a-SiO₂ terminated by OH at an areal density of 4.1 nm⁻², band of the Si-O stretch of OH bonded to Si (the 3rd highest in wavenumber of 3 such; one mode per cell) at the reacting site before the step O-H* + O-SiMe2(NMe2)* → (O)2SiMe2* + HNMe2 (earlier: SiMe2(NMe2)2 binds at O-H and loses NMe2 as HNMe2), 1.5 nm² supercell; PBEsol (remark: such values missed their lab check in r2SCAN+rVV10; one small patch, and a learned potential made the glass); harmonic normal-mode frequency 909 cm⁻¹